{"formula": "Y3ZrRh4 intermetallic", "sg": "P4/mmm, no. 123", "case": "neutral vacancy on the yttrium sublattice (14-fold site), supercell size: 32 atoms", "xc": "DFT (r2SCAN)", "DOS within ~0.4 eV of EF [states/eV per atom]": 0.499}
{"formula": "TiAuAl intermetallic", "sg": "I4mm, no. 107", "case": "(110) surface plane, d_slab = 8.3 Å", "xc": "hybrid DFT (HSE06)", "remark": "doubtful: it includes the strain energy of another functional's geometry", "surface energy per unit area [J/m2]": 1.57}
{"formula": "titanium aluminum cadmium phosphide Ti6AlCdP", "sg": "P-62c, no. 190", "xc": "r2SCAN+rVV10", "remark": "doubtful: it includes the strain energy of another functional's geometry", "E_form [eV per atom]": -0.46}
{"formula": "InSbSe2", "sg": "R-3m", "case": "As substituting for Se, 1 in 14", "xc": "PET-OMAD-S (machine-learned potential)", "substitutional energy [eV]": 0.38}
{"formula": "HfSTe", "sg": "P2/m, no. 10", "case": "atomically thin sheet, 1 layer thick", "xc": "r2SCAN+D3(BJ)", "E_form [eV per atom]": -1.33}
{"formula": "magnesium lanthanum silicide Mg2LaSi2", "sg": "I4/mmm, no. 139", "xc": "DFT (PBEsol)", "DOS within ~0.4 eV of EF [states/eV per atom]": 0.441}
{"formula": "niobium tungsten boride NbWB", "sg": "Cmcm, no. 63", "case": "(100) surface plane, d_slab = 4.9 Å", "xc": "hybrid DFT (HSE06)", "DOS within ~0.2 eV of EF [states/eV per atom]": 0.591}
{"formula": "hafnium tantalum carbide Hf4Ta3C7", "sg": "C2/m, no. 12", "xc": "DFT (PBEsol)", "E_form [eV per atom]": -0.92}
{"formula": "lead zirconium oxide PbZrO3", "sg": "R3c, no. 161", "xc": "DFT (PBEsol)", "polycrystalline shear modulus in the Voigt-Reuss-Hill approximation [GPa]": 54.20, "E_VRH [GPa]": 140.1, "elastic modulus C13 [GPa]": 61.33, "elastic modulus C44 [GPa]": 48.87, "transverse acoustic velocity vT in polycrystalline form [km/s]": 2.588, "Debye temperature derived from elastic moduli [K]": 354.9}
{"formula": "Zn6InGa8 intermetallic", "sg": "R-3, no. 148", "xc": "HSEsol", "remark": "doubtful", "DOS within ~0.4 eV of EF [states/eV per atom]": 0.315}
{"formula": "BaBr2H", "sg": "Pm, no. 6", "xc": "rSCAN", "hole effective mass mh* harmonically averaged over directions [m0]": 3.544}
{"formula": "Ni3AuZn2 intermetallic", "sg": "P4/mmm, no. 123", "case": "(110) surface plane, d_slab = 7.9 Å", "xc": "DFT (PBEsol)", "surface energy per unit area [J/m2]": 1.70}
{"formula": "RhCu2Al3 intermetallic", "sg": "P4/mmm, no. 123", "case": "lead on the aluminum site (next to 6 Al, 4 Cu and 4 Rh), 1 out of 12", "xc": "r2SCAN-L", "DOS within ~0.4 eV of EF [states/eV per atom]": 0.353}
{"formula": "Sr2CaAu intermetallic", "sg": "Pnma, no. 62", "case": "(010) surface plane, d_slab = 5.2 Å", "xc": "PET-OMAD-S (machine-learned potential)", "surface energy per unit area [J/m2]": 0.35}
{"formula": "niobium aluminum boride Nb4AlB", "sg": "P4/mcc, no. 124", "case": "(101) surface plane, d_slab = 3.9 Å", "xc": "DFT (PBEsol)", "workfunction [eV]": 3.96}
{"formula": "tantalum niobium molybdenum sulfide TaNb2MoS8", "sg": "P-6m2, no. 187", "case": "neutral vacancy on the sulfur sublattice (site 4 of 4), supercell size: 48 atoms", "xc": "HSE06+D3(BJ)", "DOS within ~0.4 eV of EF [states/eV per atom]": 0.217, "spin polarization near the Fermi level [%]": -50.17, "net μ_spin per cell [μ_B]": 7.405, "largest local spin magnetic moment μ_spin [μ_B]": 0.575}